First-principles data

compound & symmetry & system & functional & remark & shortest Sr–neighbor distance in the first coordination shell [Å] \\
\hline
tetragonal BaO$_{6}$SrTi$_{2}$ & P4mm, #99 & (001) biaxial strain, ε = +3% & DFT-PBEsol & doubtful & 2.740 \\
trigonal NbO$_{9}$Sr$_{3}$Zr$_{2}$ & P$\bar{3}$m1, #164 & under uniaxial strain of +2.25% in the [11$\bar{2}$0] direction & DFT-PBE & doubtful: the cells may differ in a second way, such as a distortion that only some of them made, so their differences needn't come from the stated change & 2.711 \\